- α-cristobalite SiO2(101) surface with 4.9 single silanol groups per nm², surface O atom (bonded to Si, and to Ga of the adsorbate; accepting an H bond from O; 0.1 Å below the adsorbate-free surface's top heavy atom) beside reacted Ga(NEt2)3 (turned into C12H31GaN3 (with H from the slab, on O)), surface coverage 0.61 nm⁻²: r²SCAN+rVV10 (remark: other products may be lower) bond length O-Si 1.59 Å, bond length O-Ga (to the adsorbate) 1.84 Å, hydrogen-bond length from H to its acceptor (accepted from O) 2.10 Å
- hafnon (hafnium(IV) silicate), P substituting for Si paired with an O vacancy defect, net charge -1 e: r2SCAN (remark: such values missed their lab check) initial-state O 1s binding-energy shift from the perfect crystal (mean over 2 atoms 1.9 Å from the defect's centre) -0.04 eV, initial-state O 1s binding-energy shift from the perfect crystal (one atom 2.2 Å from the defect's centre) -1.86 eV, initial-state Si 2p binding-energy shift from the perfect crystal (one atom 2.9 Å from the defect's centre) -0.45 eV, initial-state O 1s binding-energy shift from the perfect crystal (mean over 2 atoms 3.1 Å from the defect's centre) -0.46 eV, initial-state O 1s binding-energy shift from the perfect crystal (mean over 2 atoms 3.2 Å from the defect's centre) -0.30 eV, initial-state O 1s binding-energy shift from the perfect crystal (one atom 3.3 Å from the defect's centre, the lower in value of 2 sorts there) -0.52 eV
- uncovered (111) face of copper, C atom (bonded to O and Ni, and to Cu of the surface; one of 3 alike) of intact adsorbed Ni(CO)4, surface coverage 1.14 nm⁻²: RPBE ΔSCF on r²SCAN+rVV10 geometries (remark: its lab check passed, but had no case like this) core-level C 1s binding energy (from the Fermi level, calibrated to one measured line) 285.87 eV
- Pca2_1 Hf0.5Zr0.5O2(001) ferroelectric capacitor with Si-terminated CoSi2(001) electrodes under short-circuit boundary conditions, 8 cation planes thick, ordered alloy, fluorite-type CoSi2 strained to fit the film, abrupt single-domain model, polarization counted from cubic fluorite, with 1/2 O added for each outermost cation at its top interface, polarized toward the top interface: PBEsol with a finer k-mesh on r²SCAN+rVV10 geometries (remark: the same calculation in HSE06 missed its lab check; the electrode is strained by up to 5.1%) electron barrier (interface that the polarization points away from) 1.21 eV, electron barrier (interface that the polarization points toward) 0.87 eV, hole barrier (interface that the polarization points away from) 2.81 eV, hole barrier (interface that the polarization points toward) 3.15 eV
- substitutional hydrogen on an oxygen site, H_O, in amorphous indium gallium tin oxide (In:Ga:Sn = 1:1:1), charge -1, H coordinated by Ga at 1.65 Å and In at 2.09 Å, nearest-neighbour O of H at 2.62 Å: r2SCAN (remark: a learned potential made the glass; this method's wavenumbers just missed their lab check) highest harmonic wavenumber of H 1618 cm-1, Bader charge of H -0.49 e
- 4H-carborundum (space group P6_3mc, No. 186), interstitial Co, 4H polytype, charge state +1, spin S = 2/2, scattering by free carriers excluded, 1·10²⁰ defects per cm³, orientationally averaged: HSE06 (partly with r²SCAN force constants) + T-matrix and Boltzmann transport (remark: the same calculation in r2SCAN missed its lab check on dopants that give free carriers; the defect's scattering is probably a little low; leaves out scattering by the defect's spin or reorientation) reduction of the lattice thermal conductivity at 300 K 56 %, added thermal resistivity at 300 K 2.7 m K/kW
- bare Pt(111), ordered monolayer of the carboxylic acid C7H5F9O2 (R-COOH → RCOO* + ½ H2, R = 1H,1H,2H,2H-perfluorohexyl), 3 molecules per nm², 1 per cell: optB88-vdW on rev-vdW-DF2 geometries (remark: not checked against measurements; noisy by about 0.05 eV) work function of the uncoated surface 6.00 eV
- zinc-blende gallium monoarsenide, O substituting for As paired with Se substituting for As, charge +1, spin 1/2, about Cs symmetry, nucleus: As with 4 Ga at 2.45 to 2.46 Å, 6.22 Å from the atom with the most spin, mean of 2 alike: DD-PBE0 on HSE06 geometries (remark: this charge is never the stable one) net spin on the atom (in its Voronoi cell) 0.019 electrons
- sphalerite zinc telluride, Zn vacancy defect, lowest-energy configuration for each charge state: DD-r²SCAN (remark: not checked against measurements) relaxation volume (charge -1, Fermi level at the valence band top) -15.9 Å³, relaxation volume (charge -1, Fermi level at the conduction band bottom) -32.8 Å³, slope of the formation energy with tensile biaxial strain in the (001) plane (charge -1, Fermi level at the valence band top) 46 meV/%, slope of the formation energy with tensile strain under uniaxial stress along [110] (charge -1, Fermi level at the valence band top, minimum over orientations) 5 meV/%, slope of the formation energy with tensile strain under uniaxial stress along [110] (charge -1, Fermi level at the valence band top, maximum over orientations) 40 meV/%
- bare Mo(110), band of the symmetric N-C stretch of CH3 bonded to N (one mode per cell) at the reacting site before the step NMe2* + H* → HNMe2 (earlier: HNMe2 dissociates at a bond to H), 1.1 nm² cell: rev-vdW-DF2 (remark: such values missed their lab check in r2SCAN+rVV10) harmonic wavenumber 895 cm-1
- gaseous InMe2(SiMe3), name: dimethyl(trimethylsilyl)indium: G0W0@ωB97X-D3(BJ)//ωB97X-D3(BJ) binding energy of occupied level 1 (counted from the highest, with levels of like energy grouped) 8.3 eV
- amorphous gallium zinc oxide with an atomic Ga:Zn ratio of 2:1, Ga atom (bonded to 4 O; 3.99 Å from the defect) at an O vacancy holding one H (charge +1; as H on metal; the missing O was bonded to 3 Ga; nearest metals Ga at 1.6 Å, Ga at 2.2 Å, Ga at 2.7 Å, Zn at 3.2 Å and Ga at 3.5 Å): HSE06 on r²SCAN geometries (remark: such values missed their lab check; a learned potential made the glass) quadrupole coupling C_Q of ⁷¹Ga 24.2 MHz
- monoclinic zirconium(IV) oxide, Be substituting for Zr, charge -2, C1 symmetry, local vibrational mode: the 2nd highest of 2: HSE06 at r²SCAN's lattice (remark: its lab check passed, but had no case like this; may lie within the host's longitudinal optical band) harmonic wavenumber 866 cm-1
- rock-salt magnesium monoxide, F substituting for O paired with Ti substituting for Mg, charge +1, spin 1, about C4v symmetry, nucleus: O with 6 Mg at 2.09 to 2.10 Å, 4.69 Å from the atom with the most spin, mean of 4 alike: DD-PBE0 on HSE06 geometries isotropic ¹⁷O hyperfine coupling a -0.34 MHz, axial ¹⁷O hyperfine coupling b (A∥ = a + 2b) -0.14 MHz, quadrupole coupling eQVzz/h of ¹⁷O -0.03 MHz, net spin on the atom (in its Voronoi cell) 0.001 electrons
- amorphous In-Zn oxide (In:Zn = 5:1), In atom (bonded to 6 O at 2.10 to 2.37 Å), defect-free, quenched sample 6: r²SCAN with semicore states (remark: such values missed their lab check, which had only other elements; a learned potential made the glass) quadrupole coupling C_Q of ¹¹⁵In 188 MHz
- amorphous InGaZnO4, In atom (bonded to 6 O; 3.98 Å from the defect) at an O vacancy with one H 3.4 Å away (charge -1; as H on metal; the missing O was bonded to 3 In and 1 Ga; the metals nearest to the vacant site are Ga at 1.5 Å, Zn at 1.9 Å, Ga at 2.2 Å, Zn at 3.2 Å and Ga at 3.3 Å): HSE06 on r²SCAN geometries (remark: such values missed their lab check, which had only other elements; a learned potential made the glass; metals trap two of the electrons, and in HSE06 such forms are almost never as stable as charge +1; the sign means little, as η is near 1) quadrupole coupling C_Q of ¹¹⁵In 151 MHz
- hafnium zirconate (space group Pc, No. 7), Si substituting for Hf, total spin moment of 0 μB in the 0 charge state and 1 μB in the -1 charge state, with a metastable structure in the 0 charge state: HISS (remark: one vibration describes it poorly; such values missed their lab check) Huang Rhys factor (charge 0, from the geometry of charge -1) 44, effective phonon energy (charge 0, along the 0/-1 configuration coordinate) 50 meV, effective phonon energy (charge -1, along the 0/-1 configuration coordinate) 31 meV
- monoclinic HfO2 (space group P21/c), Ta on Hf's site next to Zr on Hf's site, charge -1, spin 1, about C1 symmetry, nucleus: O with 1 Zr at 2.15 Å, 2 Hf at 2.15 to 2.23 Å and 1 Ta at 2.20 Å, 2.2 Å from the atom with the most spin: r²SCAN on HSE06 geometries quadrupole coupling eQVzz/h of ¹⁷O -0.92 MHz, net spin on the atom (in its Voronoi cell) 0.082 electrons
- (CH3)3CN on Si-terminated tetragonal MoSi2(112) with 7.3 preadsorbed N atoms per nm², 1.24 nm² of surface per periodic cell: rev-vdW-DF2 (remark: the surface itself rearranges; an adsorbed state may be short-lived; the layer has a lower arrangement that the search missed; may include a further rebuilding of the surface) work function change on adsorption -0.72 eV
- fluorinated anatase TiO2 (101) with 5.2 terminal F per nm² plus 5.2 bridging F per nm², C atom (bonded to 3 H and C) of intact adsorbed EtOH, surface coverage 0.86 nm⁻²: PBEsol ΔSCF on r²SCAN+rVV10 geometries (remark: not checked against measurements) core-level C 1s binding-energy shift (relative to C bonded to 3 H and C in gaseous EtOH) 0.38 eV
- Y at an Ni site in a-Ni50Zr50, averaged over sites: PBEsol on r²SCAN geometries (remark: not checked against measurements; a learned potential made the glass; only 1 site gave a value; sites were chosen for an easy hop of the host's atom) binding energy to a neighbouring Ni vacancy (positive if they attract) 0.11 eV, barrier to hop into a neighbouring Ni vacancy 0.16 eV
- a regular Si-Si bond with added H near the interface of SiO2 on Si0.75Ge0.25(001) strained to Si, 1.5 Å into the Si0.75Ge0.25 from interface 1: HSE06 (remark: one site in one model; the passivant doesn't stay bonded at the defect; the defect moves or rebonds away from this site; not checked against measurements) binding energy (positive if bound) relative to a free H atom (charge 0 before and after) 1.98 eV, binding energy (positive if bound) relative to a free H atom (Fermi level at the VBM of Si0.75Ge0.25) 2.03 eV, binding energy (positive if bound) relative to a free H atom (Fermi level at mid-gap of Si0.75Ge0.25) 1.98 eV, binding energy (positive if bound) relative to a free H atom (Fermi level at the CBM of Si0.75Ge0.25) 2.12 eV
- reaction 5 Al(CH3CH(CH2)CH3)3(g) + Ti(N(CH3)2)2Cl2(g) → Al3Ti(s) + 2 AlCl(g) + 15 CH3C(CH2)CH3(g) + 2 CH3NCH2(g) + 17/2 H2(g): ωB97M(2) with measured sublimation enthalpies and rev-vdW-DF2's formation energy of the solid (remark: the same calculation in ωB97M-V missed its lab check) reaction enthalpy at 298 K 14.90 eV
- aqueous cleavage of the Si-H bond of Si(OSiH3)3-H (a cluster model of silicon's native oxide) by water (helped by ethylenediamine), 3 additional explicit H₂O, etchant at 1 mol L⁻¹, associative reaction path: LC-ωPBE-D3(BJ)/SMD//B3LYP-D4 (remark: this method missed its lab check) Gibbs energy of the first transition state relative to the separated reactants (Si-O forms and H transfer, 25 °C) 56.9 kJ/mol, Gibbs energy of the intermediate relative to the separated reactants (adduct, 25 °C) 22.8 kJ/mol
- amorphous In-Ga-Zn oxide (In:Ga:Zn = 1:3:6), Ga atom (bonded to 4 O; 3.75 Å from the defect) at an O vacancy holding one H (charge +1; as H on metal; the missing O was bonded to 4 Zn; nearest metals Zn at 2.0 Å, Zn at 2.0 Å, Zn at 2.9 Å, Zn at 2.9 Å and Zn at 3.3 Å): HSE06 on r²SCAN geometries (remark: such values missed their lab check; a learned potential made the glass) quadrupole coupling C_Q of ⁷¹Ga 19.2 MHz
- diamond cubic elemental silicon, Al on a lattice site paired with Al on a lattice site, spin state with total moment 0 μB for defect charge 0 and 1 μB for defect charge -1: HSE06 (remark: such values missed their lab check) emission width at 0 K (electron capture at charge 0) 0.23 eV, emission width at 0 K (hole capture at charge -1) 0.16 eV
- hexafluorobutadiene adsorbed on bare β-Si3N4(0001), molecular adsorbate, areal density 0.67 nm⁻²: r²SCAN+rVV10 (remark: the surface is metastable, as it has a lower form; at best metastable, as a reacted form is lower in r2SCAN+rVV10) shortest bond from adsorbate C to surface Si 1.96 Å, shortest bond from adsorbate F to surface Si 1.83 Å, shortest bond from adsorbate C to surface N 1.43 Å, largest change in C-C bond length on adsorption 0.270 Å, largest change in C-F bond length on adsorption 0.099 Å
- θ-Al2O3 (space group C2/m), vacancy of O next to a vacancy of O, charge +1, spin 1/2, on the O site with 3 Al at a mean 1.83 Å and the O site with 3 Al at a mean 1.79 Å, about C1 symmetry, nucleus: Al with 2 O at 1.78 to 1.81 Å, with the most spin: r²SCAN on HSE06 geometries (remark: this charge is never the stable one) net spin on the atom (in its Voronoi cell) 0.284 electrons
- O/Ir(111) at θ = 1/4 ML, fcc hollow sites, (2×2), band of the antisymmetric deformation of CH3 bonded to Pt (6 modes per cell) at the reacting site after the step Pt(MeCp)Me3 → C9H15Pt* + H* (Pt(MeCp)Me3 dissociates at a C-H bond of the ring's methyl), cell covering 1.0 square nanometres: rev-vdW-DF2 (remark: such values missed their lab check in r2SCAN+rVV10; the product may have lower forms) harmonic wavenumber (intensity-weighted mean) 1412 cm-1
- Al7BN8 (space group Cm, No. 8), interstitial Pd, ordered alloy, under the most favorable growth conditions for the defect, Δμ_Pd = -0.13 eV relative to the elemental phase: r²SCAN with HSE06 band edges (remark: a lower state may be missing; the host itself is unstable; the chemical potentials are unsure; an unsure finite-size correction; not checked against measurements) formation energy with Fermi level at valence band top (charge +4) 0.26 eV, formation energy with Fermi level at valence band top (charge +3) 0.86 eV
- amorphous Ga2O3, O atom (bonded to 3 Ga; 2.45 Å from the defect) (the higher in coupling of 2 such) at interstitial H (charge -1; as a hydroxyl; nearest metals Ga at 2.5 Å, Ga at 2.6 Å, Ga at 3.1 Å, Ga at 3.1 Å and Ga at 3.2 Å): LAK on r²SCAN geometries (remark: such values missed their lab check; a learned potential made the glass; metals trap two of the electrons; includes a lasting rearrangement of the glass) quadrupole coupling C_Q of ¹⁷O 6.51 MHz
- La,V co-doped antipolar orthorhombic Pbca ZrO2 with 6.25% La and 6.25% V on the cation sites, fully relaxed, single Zr28La2V2O64 SQS: PBEsol (remark: not checked against measurements) theoretical band gap (counting any defect levels) 1.73 eV